PbLa2S4 (I-42d, tetragonal); r2SCAN meta-GGA; density: 5.95 g/cm^3; ΔE vs. competing phases: 14 meV per atom; cohesive energy of the solid: 5.19 eV/atom
Na4GaVN4 (P2_1/c, monoclinic); r2SCAN meta-GGA; average volume per atom: 15 Å³/atom
olivine-type Mg2SnS4; r2SCAN+rVV10; density: 3.26 g/cm^3; ΔE vs. competing phases: 20 meV per atom; cohesive energy of the solid: 3.93 eV/atom [observed: density = 3.237 g/cm³ (orthorhombic, single crystal, calculated from X-ray cell)]
MgZrBr3 (C2/m, monoclinic); r2SCAN meta-GGA; average volume per atom: 29 Å³/atom
Rb2Ta2WTeO12 (C2/m, monoclinic); HSE06 hybrid DFT; computed VBM–CBM gap: 4.6 eV
Mg3Sn5O13 (P-1, triclinic); BEEF-vdW; average volume per atom: 12 Å³/atom
Ac2MgSiO6 (Fm-3m, cubic); r2SCAN meta-GGA; shear modulus G: 121 GPa; elastic modulus: 299 GPa
LiLaAg15Ga8Al7Se32 (P1, triclinic); HSEsol; average volume per atom: 24 Å³/atom